Calculated properties

At the ωB97M-V//r²SCAN+rVV10 level, the reaction C4H12NSi* + H2O → C4H13NOSi + H* at a full inhibitor layer of bis(dimethylamino)dimethylsilane (bound by SiMe2(NMe2)2 + H* → SiC4H12N* + C2H7N; 2.1 per nm²) on amorphous SiO<sub>2</sub> film surface with an areal OH density of 4.1/nm² (supercell area of 1.45 nm²) (remark: r2SCAN+rVV10 missed its lab check on layers' densities and losses; one patch of a glass that a learned potential made; the slab has a lower form) shows an activation barrier relative to the adsorbed state of 1.53 eV, an E<sub>TS</sub> relative to the separated reactants of 0.96 eV, a ΔE<sub>rxn</sub> (separated reactants → adsorbed products) of -0.03 eV, an E(separated products) − E(separated reactants) of 0.66 eV and an energy of desorption of the volatile product of 0.69 eV.